Q: What does DLPNO-CCSD(T)/CBS//B3LYP-D4 plus ωB97M-V/SMD solvation give for HF-induced Si–Si bond scission in the silicon model cluster SiH2(OH)–SiH2SiH3 in the aqueous phase (3 further explicit waters, etchant at 1 mol/L, an alternative to the lowest path found, associative path) (remark: this method missed its lab check)?
A: The Gibbs free energy of activation ΔG‡ at 25 °C for the greatest climb from the reactants or any previously reached minimum is 86.9 kJ/mol.

Task: estimate the ωB97M-V/SMD//B3LYP-D4 result for the Ga(OH)2(H2O)-OSn(OH)3 + HCl reaction in water (Ga-O cleavage, cluster model of In, Ga, Zn or Sn oxide, e.g. IGZO, ITO) (3 further explicit waters, etchant at 1 mol/L, its parts already together, a path on which the metal first binds the new group) (remark: this method missed its lab check; the vibrations don't confirm a saddle; the metal has fewer neighbors than in many solids, so may react far more easily than its film; the metal may hold too few waters; ωB97M-V's barriers on metals are below measured ones; forms with a further bridge, which can be much lower, were left out).
Answer: Gibbs free energy of activation ΔG‡ at 25 °C for the greatest climb from the reactants or any previously reached minimum 22.5 kJ/mol and lg(k/s⁻¹) per bond from Eyring theory at 25 °C and c(preassociated etchant) = 1 mol/L 8.8

Q: What does r²SCAN-D4/SMD//B3LYP-D4 give for the aqueous cleavage of the Si-O bond of Si(CH2SiH3)(OH)2-OSiH3 (a cluster model of a low-k film or a silane's monolayer) by HF with H3O⁺ (3 further explicit waters, etchant at 1 mol/L, its parts already together, an alternative to the lowest path found, associative path) (remark: this method missed its lab check)?
A: The Gibbs free energy of activation ΔG‡ at 25 °C for the greatest climb from the reactants or any previously reached minimum is 64.1 kJ/mol.

Q: What does LC-ωPBE-D3(BJ)/SMD//B3LYP-D4 give for the aqueous cleavage of the Sn-O bond of Sn(CH3)(OH)2-OSn(OH)2CH3 (a cluster model of a tin-oxo resist) by HF with H3O⁺ (3 further explicit waters, etchant at 1 mol/L, its parts already together, an alternative to the lowest path found, a path on which the metal first binds the new group) (remark: this method missed its lab check; the metal has fewer neighbors than in many solids, so may react far more easily than its film; the metal may hold too few waters; ωB97M-V's barriers on metals are below measured ones; forms with a further bridge, which can be much lower, were left out)?
A: The Gibbs free energy of activation ΔG‡ at 25 °C for the greatest climb from the reactants or any previously reached minimum is 53.7 kJ/mol.

Task: estimate the LC-ωPBE-D3(BJ)/SMD//B3LYP-D4 result for the aqueous cleavage of the Ge-O bond of GeCl(OH)2-OGeH3 (a cluster model of GeO2) by HCl (3 further explicit waters, etchant at 1 mol/L, its parts already together, associative path) (remark: this method missed its lab check).
Answer: Gibbs free energy of activation ΔG‡ at 25 °C for the greatest climb from the reactants or any previously reached minimum 37.9 kJ/mol and lg(k/s⁻¹) per bond from Eyring theory at 25 °C and c(preassociated etchant) = 1 mol/L 6.2

Q: What does LC-ωPBE-D3(BJ)/SMD//B3LYP-D4 give for the cleavage of the Si–N bond by HF in water for the Si(OH)3-NHCH3 cluster model of SiCN (3 further explicit waters, etchant at 1 mol/L, associative path) (remark: this method missed its lab check; ωB97M-V's Si-N barriers are far below those from measured etch rates)?
A: The Gibbs free energy of activation ΔG‡ at 25 °C for the greatest climb from the reactants or any previously reached minimum is 27.4 kJ/mol and the base-10 logarithm of the per-bond Eyring rate in s⁻¹ at 25 °C and an etchant concentration of 1 mol L⁻¹ is 8.0.

Q: What does DLPNO-CCSD(T)/CBS//B3LYP-D4 plus ωB97M-V/SMD solvation give for Si-O bond breaking by H2O in the water-solvated Si(OH)2F-OSi(OH)3 cluster model of SiO2 (3 further explicit waters, in pure water, associative path) (remark: this method missed its lab check)?
A: The Gibbs free energy of activation ΔG‡ at 25 °C for the greatest climb from the reactants or any previously reached minimum is 61.8 kJ/mol and the log10 of the per-bond transition state theory rate in s⁻¹ at 25 °C in pure H2O is 2.0.

Q: What does DLPNO-CCSD(T)/CBS//B3LYP-D4 plus ωB97M-V/SMD solvation give for HF2⁻ attack on SiCl(OH)2-Cl in water leading to Si–Cl cleavage (3 further explicit waters, etchant at 1 mol/L, associative path) (remark: this method missed its lab check)?
A: The Gibbs free energy of activation ΔG‡ at 25 °C for the greatest climb from the reactants or any previously reached minimum is 37.5 kJ/mol and the base-10 logarithm of the per-bond Eyring rate in s⁻¹ at 25 °C and an etchant concentration of 1 mol L⁻¹ is 6.2.